Calculated properties

## Ga8CoZr2 [No. 123]
r2SCAN meta-GGA results
density: 7.41 g/cc
energy relative to competing phases: 9 meV per atom
cohesive energy per atom: 3.97 eV atom⁻¹
DOS(EF): 0.36 per eV per atom